First-principles data

Nb3Rh [Pm-3n] | r²SCAN | shear modulus G 95 GPa | tensile modulus 248 GPa
Mn3O2F4 [P4_2/mnm, no. 136] | r²SCAN+U | shear modulus G 40 GPa | tensile modulus 106 GPa
Ni2Sb3 [P6_3/mmc, no. 194] | r²SCAN | shear modulus G 30 GPa | tensile modulus 79 GPa
brownmillerite Ba2In2O5 | r²SCAN | shear modulus G 42 GPa | tensile modulus 111 GPa
CdWN2 [P6_3/mmc, no. 194] | r²SCAN | shear modulus G 66 GPa | tensile modulus 178 GPa
KNbSe3 [P2_1/c, no. 14] | r²SCAN+rVV10 | shear modulus G 11 GPa | tensile modulus 27 GPa
Sc6TeO12 [R-3, no. 148] | r²SCAN | shear modulus G 85 GPa | tensile modulus 220 GPa
Sr3Cu4 [Cmcm, no. 63] | r²SCAN | shear modulus G 18 GPa | tensile modulus 47 GPa
Mn7Co [Im-3m, no. 229] | r²SCAN | shear modulus G 58 GPa | tensile modulus 143 GPa
Nb5Se8 [C2/m, no. 12] | DFT-LDA | shear modulus G 46 GPa | tensile modulus 115 GPa
AgZn2InPo4 [I-42m, no. 121] | r²SCAN | shear modulus G 14 GPa | tensile modulus 38 GPa
Y11Ni4Al9 [Cmmm, no. 65] | r²SCAN | shear modulus G 42 GPa | tensile modulus 107 GPa
Ni2MnTi3(AsO4)6 [R3, no. 146] | r²SCAN+U | shear modulus G 46 GPa | tensile modulus 122 GPa
Li5Ni3N3 [P-62m] | r²SCAN | shear modulus G 51 GPa | tensile modulus 127 GPa
Sr3MgZn3 [Cmcm, no. 63] | r²SCAN | shear modulus G 11 GPa | tensile modulus 29 GPa
γ-TiAl | r²SCAN | shear modulus G 76 GPa | tensile modulus 187 GPa; vs measured: TiAl (γ, P4/mmm): shear modulus = 70.1 GPa, Young's modulus = 175 GPa